First-principles data

At the HSE06 on r2SCAN geometries level, a Ga atom (bonded to 4 O; to 5 O without the defect; 2.43 Å from the defect) at an O vacancy holding one H (charge +1; as H on metal; the missing O was bonded to 1 In and 3 Ga; nearest metals Ga at 2.0 Å, Ga at 2.3 Å, Ga at 2.4 Å, In at 2.5 Å and Ga at 3.7 Å) in non-crystalline InGaZnO4 (remark: such values missed their lab check; a learned potential made the glass) shows a quadrupole interaction constant C_Q of the ⁷¹Ga nucleus of 32.8 MHz.